Computed values

We ran r²SCAN+rVV10 on an isolated slab with 6 metal-atom layers built from bulk P42/nmc HfO₂ in the (110) orientation (indices defined for lattice constants 3.6, 3.6, 5.2 Å, nothing adsorbed, not allowed to lower its symmetry) (remark: not checked against measurements; keeps its phase only while its symmetry is held) and found that its mean bond length in cation layer 1 (counted from the surface, mean of both faces) is 2.072 Å, its mean bond length in cation layer 2 (counted from the surface, mean of both faces) is 2.138 Å and its mean bond length in cation layer 3 (counted from the surface, mean of both faces) is 2.141 Å.
We ran r²SCAN+rVV10 on a free-standing Hf₀.₅Zr₀.₅O₂ slab (parent phase: monoclinic P21/c, orientation: (111), cation layers: 5) (Hf/Zr in alternate layers, double-sided adsorption, 3 H₂O per side, cell area 49 Å²) (remark: not checked against measurements; sensitive to the arrangement of H) and found that its mean bond length in cation layer 1 (counted from the face with the higher vacuum level) is 2.132 Å, its mean bond length in cation layer 2 (counted from the face with the higher vacuum level) is 2.130 Å, its mean bond length in cation layer 3 (counted from the face with the higher vacuum level) is 2.132 Å, its mean bond length in cation layer 4 (counted from the face with the higher vacuum level) is 2.130 Å and its mean bond length in cation layer 5 (counted from the face with the higher vacuum level) is 2.133 Å.